Compound  System  Method  Result
AlN (wurtzite), Y content 25% of all cation sites, Y in alternate (0001) layers only  Al36Y12N48 cell at zero stress, uniform ferroelectric switching through the h-BN-like structure  r2SCAN+rVV10  cell volume per cation at the saddle point 23.54 Å³; c/a ratio at the saddle point 1.203; theoretical Eg (at the transition state) 2.12 eV
Gd-doped antipolar orthorhombic Pbca HfO2 with 12.5% Gd on the cation sites and 3.12% charge-compensating O vacancies on the O sites  coherent with the (001) plane of the polar phase at +2% biaxial strain, in its own most stable orientation, one SQS supercell (Hf28Gd4O62)  r2SCAN+rVV10  cell volume per cation 34.53 Å³; average in-plane stress (positive = tensile, negative = compressive) 5.8 GPa
planar-constrained hexagonal h-BeO with 25% of the cations replaced by Zn  zero stress, one Be36Zn12O48 special quasirandom structure (SQS)  r2SCAN+rVV10  cell volume per cation 17.57 Å³; c-to-a ratio 1.765
Ho-doped antipolar orthorhombic Pbca Hf0.5Zr0.5O2 with 6.25% Ho on the cation sites and 1.56% charge-compensating O vacancies on the O sites  zero stress, one Hf15Zr15Ho2O63 special quasirandom structure (SQS)  r2SCAN+rVV10  cell volume per cation 33.63 Å³
Pca2₁ HfO2 with 6.25% Sc on cation sites, compensated by vacancies on 1.56% of O sites  biaxially strained (+1%) (001) film, single Hf30Sc2O63 SQS, coherent polarization reversal, O-crossing path through Pbcm (cation planes traversed)  r2SCAN+rVV10  cell volume per cation at the saddle point 32.74 Å³; theoretical Eg (at the transition state) 3.78 eV
magnesium- and germanium-codoped wurtzite AlN, with 16.7% and 16.7% of cation sites occupied, respectively  zero stress, single Al32Mg8Ge8N48 SQS, homogeneous polarization switching via the nonpolar h-BN-like phase  r2SCAN+rVV10  cell volume per cation at the saddle point 20.34 Å³; c/a ratio at the saddle point 1.281; theoretical Eg (at the transition state) 2.23 eV
ZB ZnO containing 8.33% lithium and 8.33% boron (cation basis)  zero stress, one Zn40Li4B4O48 special quasirandom structure (SQS)  r2SCAN+rVV10  cell volume per cation 22.04 Å³
planar-constrained hexagonal h-ZnO doped with Al on 12.5% of cation sites and charge-balanced by 6.25% cation vacancies  zero stress, one Zn39Al6O48 special quasirandom structure (SQS)  r2SCAN+rVV10  cell volume per cation 21.74 Å³; c-to-a ratio 1.297